Computed values

- amorphous InGaZnO4 (cooled at 270 K/ps), O atom (bonded to 3 Ga; 3.15 Å from the defect) at interstitial H (charge -1; as H on metal; nearest metals Zn at 1.7 Å, In at 1.9 Å, Ga at 2.9 Å, In at 3.1 Å and Ga at 3.5 Å): r2SCAN (remark: such values missed their lab check; a learned potential made the glass; usually not the lowest form at this charge; includes a lasting rearrangement of the glass) ¹⁷O C_Q 5.26 MHz, asymmetry parameter η of the electric field gradient tensor 0.37